DFT results

crystal  space group  functional  result
HfTiNiSi₃  Amm2  r²SCAN  ΔHf -0.49 eV/atom
ZrBiSe  Immm  r²SCAN  D_calc 8.369 g/cm3; nearest-neighbor distance averaged over all atoms 2.776 angstrom; a 3.859 angstrom; unit-cell edge length b 5.874 angstrom; unit cell dimension c 13.28 angstrom; ⟨dNN⟩ (Bi site, 6-fold coordination) 3.049 angstrom